Formula, Space group, Functional, Remark, ΔHf [eV per atom], measured
NbAgCuAl, P4mm, SevenNet-0 (machine-learned potential), doubtful: it relaxed to a cell whose proportions differ from the given one's by over 8%, -0.12, -
RuSe2 (ruthenium diselenide), No. 136, MACE-MPA-0 (machine-learned potential), -, -0.16, RuSe2 (Pa-3): formation enthalpy = -170.55 kJ/mol